First-principles data

We ran PBEsol ΔSCF on r²SCAN+rVV10 geometries on a C atom (bonded to 2 H, N and C; one of 4 alike) of intact adsorbed Zr(NEtMe)4 on dehydrated a-SiO₂ (strained, exposed Si sites, 1.4 free OH nm⁻²) (adsorbed at a surface density of 0.69 × 10¹⁴ per cm²) (remark: its lab check passed, but had no case like this; one small patch, and a learned potential made the glass; the surface is metastable, as it has a lower form; at best metastable, as a reacted form is lower) and found that its C 1s core ionization energy (relative to the vacuum level of the surface with no adsorbate, calibrated using one experimental peak) is 291.19 eV.